Crystal  Space group  Functional  Remark  E$_{form}$ [eV atom⁻¹]  experiment
SnO$_2$  I4/mmm  r2SCAN meta-GGA  -  -1.4  SnO2 (tetragonal, P42/mnm): formation enthalpy -577.6 kJ/mol (298.15 K)
InGaScAlS$_6$  R3  DFT (PBE)  doubtful: it includes the strain energy of another functional's geometry  -1.0  -